## Ge3Si7 (space group Imm2), +1.5% biaxial strain in the (001) plane
DFT-PBE results
direction-averaged hole mass m_h (harmonic mean): 0.159 m_e
energy relative to the unstrained structure: 4.452 meV per atom
⟨σ_∥⟩ (tension positive): 2.181 GPa

## monoclinic Tl2CO3 (space group C2/m, no. 12), (010) in-plane biaxial strain of +1.5%
DFT-PBEsol results
direction-averaged hole mass m_h (harmonic mean): 2.112 m_e
energy relative to the unstrained structure: 0.662 meV per atom
⟨σ_∥⟩ (tension positive): 0.638 GPa

## monoclinic AuInCl4 (space group C2/m, no. 12), at a pressure of 0.5 GPa
PBE+D3(BJ) results
remark: doubtful
direction-averaged hole mass m_h (harmonic mean): 3.215 m_e

## corundum-type Ga2O3
optB88-vdW results
direction-averaged hole mass m_h (harmonic mean): 1.398 m_e

## monoclinic ordered Sn0.125Si0.875C (space group Pm, no. 6), [010], [100] shear strain component = +1.5%
DFT (LDA) results
direction-averaged hole mass m_h (harmonic mean): 0.673 m_e

## monoclinic TaNbO5 (space group P21/m, no. 11), (001) in-plane biaxial strain of +0.8%
DFT-PBEsol results
direction-averaged hole mass m_h (harmonic mean): 2.281 m_e

## InAl3O6 (space group Cm)
DFT-PBEsol results
remark: doubtful
direction-averaged hole mass m_h (harmonic mean): 1.490 m_e

## monoclinic ordered Sn0.5Si0.5O2 (space group P2, no. 3)
DFT-PBE results
remark: doubtful
direction-averaged hole mass m_h (harmonic mean): 5.657 m_e

## trigonal ordered In0.375Al0.625N (space group P3m1, no. 156)
DFT (r2SCAN) results
direction-averaged hole mass m_h (harmonic mean): 0.714 m_e

## monoclinic Zr3Ge2SiN8 (space group Pm, no. 6)
AM05 results
remark: doubtful
direction-averaged hole mass m_h (harmonic mean): 1.604 m_e

## monoclinic ScIn2AlO6 (space group Cm, no. 8), +0.5% uniaxial strain parallel to [100]
DFT-PBE results
remark: doubtful
direction-averaged hole mass m_h (harmonic mean): 2.880 m_e

## orthorhombic Li2S3 (space group Cmc21, no. 36)
DFT-PBEsol results
direction-averaged hole mass m_h (harmonic mean): 1.127 m_e
Hill-averaged shear modulus G_H: 14.10 GPa
Hill-averaged Young's modulus: 36.31 GPa
ν_VRH: 0.288
longitudinal acoustic velocity (polycrystalline average): 4.835 km s⁻¹

## RbLaS2 (space group R-3m), -0.8% uniaxial strain along [0001]
DFT-PBE results
direction-averaged hole mass m_h (harmonic mean): 0.773 m_e

## orthorhombic Mg3Cd2Zn3Te8 (space group Cmm2, no. 35)
PBE+D3(BJ) results
direction-averaged hole mass m_h (harmonic mean): 0.271 m_e

## trigonal AlBN2 (space group P3m1, no. 156), at a pressure of 8 GPa
DFT-PBEsol results
direction-averaged hole mass m_h (harmonic mean): 0.866 m_e

## Zn2SiO4-II, +2.4% uniaxial strain parallel to [001]
DFT-PBEsol results
direction-averaged hole mass m_h (harmonic mean): 3.342 m_e
energy relative to the unstrained structure: 1.543 meV per atom
uniaxial tensile stress (negative in compression): 1.908 GPa